First-principles data

* Nb2N (Pnnm): r2SCAN compression modulus 264 GPa
* Ni2Ge (P-62m), (30-32) surface, no spin: r2SCAN E_vac − EF 4.7 eV
* TiNiTe₂ (P-3m1): r²SCAN, at 300 K with vibrations mean atomic volume at T = 300 K (r²SCAN, lattice vibrations included) 21.04 Å3/atom
* FeCo4Ni3 (I4/mmm): r2SCAN net magnetization 1.5 μB/atom